Simulation summary

r2SCAN meta-GGA run on 2H-MoS2, complex formed by an oxygen-on-sulfur substitution and a nitrogen-on-sulfur substitution, C_3v-symmetric center with charge -1, 2H host at measured lattice parameters finished: interatomic distance d_N–Mo from the defect N, averaged over 3 adjacent Mo atoms = 2.017 Å, interatomic distance d_O–Mo from the defect O, averaged over 3 adjacent Mo atoms = 2.077 Å, net spin magnetic moment = 0 μ_B